Computed values

r2SCAN+U run on CaTi2O4 (Cmcm) finished: formation enthalpy = -3.28 eV atom⁻¹
r2SCAN run on NaGeTe₂ (P1̄, #2) finished: theoretical energy band gap = 0.80 eV
r2SCAN run on Sc₃CO₂ (Immm, #71) finished: ρ(300 K) = 12.7 μΩ·cm
r2SCAN run on ScNaSi₂O₆ pyroxene finished: ρ_calc = 3.21 g/cm³, energy above the convex hull of competing phases = -32 meV per atom, cohesive energy E_c = 6.31 eV atom⁻¹
r2SCAN run on TlTi₂C MAX phase(101̄0) surface finished: E_surf = 1.80 J/m2
r2SCAN run on In₃CuP₂Te₂ (P4̄m2, #115) finished: λ (r2SCAN, 0.1 holes/atom) = 0.25, Allen–Dynes log-average phonon frequency (0.1 holes/atom, r2SCAN) = 8.5 meV, r2SCAN superconducting transition temperature from anisotropic theory with 0.1 holes per atom = 0.0 K, superconducting critical temperature T_c at a hole concentration of 0.1 per atom in r2SCAN = 0.0 K
Boltzmann equation in the hybrid HSE06 run on europium(II) metaborate (EuB₂O₄) (Pbcn, #60) (remark: without scattering by spins) finished: lattice thermal conductivity anisotropy κ_max/κ_min at room temperature (HSE06) = 4.6, HSE06 lattice thermal conductivity along the least conductive direction at room temperature = 1.99 W m-1 K-1, average κ_L at room temperature (HSE06, BTE) = 4.37 W m-1 K-1
r2SCAN run on Ba₂Ge (Pnma, #62) finished: magnetic moment per atom = 0.00 μB/atom
Boltzmann equation in the hybrid HSE06 run on Sr₆YMnB₆O₁₈ (P1̄, #2), temperature: 300 (remark: without scattering by spins) finished: average κ_L at room temperature (HSE06, BTE) = 1.56 W m-1 K-1, lowest directional lattice thermal conductivity at room temperature from the Boltzmann transport equation with HSE06 = 1.43 W m-1 K-1, ratio of κ_L along the most conductive direction to that along the least conductive at room temperature (Boltzmann transport, HSE06) = 1.20
perturbation theory (r2SCAN) run on AlCd₂CuS₄ (I4̄, #82), temperature: 600, bands: hse06, carriers: holes, doping: 19 finished: optical dielectric constant (AMSET input) = 5.9
r2SCAN run on MoFe2 Laves phase (P63/mmc), (11-22) surface finished: work function = 4.34 eV
Boltzmann equation in r2SCAN run on Be₂MgTe₃ (Cmc2₁, #36), temperature: 300 finished: average κ_L at room temperature (BTE, r2SCAN) = 16.97 W m-1 K-1, worst-direction phonon thermal conductivity k_ph at room temperature (Boltzmann transport, r2SCAN) = 15.45 W m-1 K-1, max/min LTC anisotropy at room temperature (DFT-r2SCAN + BTE) = 1.19, r2SCAN average phonon linewidth-to-frequency ratio at room temperature = 0.5 %, off-diagonal share of κ_lat at room temperature with the r2SCAN meta-GGA = 0.46 %
phonons alone in r2SCAN, at 300 K run on ZrHfC (Imma, #74) finished: electronic mean free path ℓ at room temperature calculated with r²SCAN = 11.0 nm
r2SCAN+rVV10 run on In₂Mg₂Se₅ (P3̄m1, #164) finished: formation enthalpy = -1.03 eV atom⁻¹
r2SCAN run on NiFe₃As₄ (Pm, #6) finished: compression modulus = 101 GPa
r2SCAN run on Sc₃N₂ (R3̄m, #166) finished: ρ_calc = 3.80 g/cm³, energy above the convex hull of competing phases = 24 meV per atom, cohesive energy E_c = 6.07 eV atom⁻¹, total density of states (TDOS) at E_F = 0.51 per eV per atom
r2SCAN run on GaCo₄Fe₃(001) surface (P4/mmm, #123) finished: E_surf = 2.54 J/m2
r2SCAN run on Sr2MnGaO5 (Ima2), (110) surface finished: E_surf = 1.17 J/m2
AMSET without the carriers' screening of phonons (r2SCAN's bands fitted to HSE06's, with spin-orbit coupling) run on GaLaTe₂ (P2₁/m, #11) finished: n-type carrier mobility at 900 K computed with AMSET = 10 cm² V⁻¹ s⁻¹, maximum n-type power factor at 900 K (AMSET) = 19.5 μW/(cm K²), AMSET-predicted Seebeck coefficient α at 900 K for 10¹⁹ cm⁻³ electron doping = -482 uV/K, peak n-type ZT at 900 K with an assumed lattice thermal conductivity = 1.01, AMSET electron mobility along the second-best axis at 900 K = 5 cm² V⁻¹ s⁻¹, electron POP scattering rate at 900 K (undoped crystal) = 247.6 per ps
r2SCAN run on scandium digermanide (ScGe₂) (Cmcm, #63) finished: relative width of the superconducting gap distribution on the Fermi surface in r2SCAN, with any spin-orbit coupling correction = 43 %, clean-limit London penetration depth (r2SCAN, with any spin-orbit correction) = 43 nm, clean-limit coherence length = 564 nm, λ_ep⟨(ħω)²⟩ in r²SCAN, including any correction for spin–orbit coupling = 187 meV², α²F-weighted log-average phonon energy from r2SCAN, including any correction for SOC = 16.7 meV
TASK run on ScAgSe₂ (P3̄m1, #164) finished: theoretical difference between the minimum direct gap and the fundamental gap with the TASK functional = 0.49 eV
r2SCAN run on Ir₄MgTm₃ (R3̄m, #166) finished: average volume per atom = 17.9 Å3/atom
r2SCAN run on Rh₃Ni₈(010) surface (C2/m, #12) finished: work function = 4.87 eV
r2SCAN+rVV10 run on CuIn3As2Se2 (P-4m2) finished: shear elastic modulus = 25 GPa, Young's modulus = 67 GPa
r2SCAN+rVV10 run on Sr₃BO₃As (P6₃/mmc, #194) finished: aa component of the lattice thermal conductivity tensor at room temperature (BTE with r2SCAN force constants) = 3.35 W m-1 K-1, κ_lat,b (300 K, BTE, r2SCAN) = 3.35 W m-1 K-1, c-axis lattice thermal conductivity at room temperature from the Boltzmann transport equation with r2SCAN = 2.91 W m-1 K-1, MFP below which phonons contribute 50% of κ_lat at room temperature (r²SCAN, BTE) = 22.8 nm, directionally averaged lattice thermal conductivity κ_l at room temperature for a monoisotopic composition (Peierls–Boltzmann equation, r2SCAN) = 3.26 W m-1 K-1, Γ_4ph/Γ_total of heat-carrying phonons at room temperature (r2SCAN, BTE) = 6.9 %
r2SCAN run on Sn₄Ag₄Y₃ (C2/m, #12) finished: ρ(300 K) = 26.6 μΩ·cm
G0W0@r2SCAN run on Bi₃Te₂S₂ (C2/m, #12) finished: G0W0 electron lifetime at 2 eV = 5.1 fs, G0W0 electron inelastic mean free path at 2 eV = 2.0 nm, G0W0 electron inelastic mean free path at 5 eV = 1.6 nm, G0W0 hole lifetime at 2 eV = 15.7 fs, hole λ_inel (2 eV, G₀W₀) = 4.3 nm
r2SCAN run on SnMn (P6/mmm, #191) finished: compression modulus = 63 GPa
r2SCAN+rVV10 run on lithium borocarbide (LiBC) (P6₃/mmc, #194) finished: compression modulus = 160 GPa
BEEF-vdW run on GaNdSrO₄ (I4mm, #107) finished: ρ_calc = 6.42 g/cm³, energy above the convex hull of competing phases = 66 meV per atom
r2SCAN run on Rb₂GeSe₃ (C2/m, #12) finished: high-frequency dielectric constant ε_∞ (r2SCAN) = 3.97
a calculation of effective masses (r2SCAN on HSE06's structure, without spin-orbit coupling) run on cesium hexafluorogermanate (Cs₂GeF₆) (Fm3̄m, #225) (remark: or more) finished: hole DOS mass = 50.00 m_e, average hole effective mass = 50.00 m_e, m_h* along the lightest direction = 50.00 m_e, hole effective mass in the heaviest direction = 50 m_e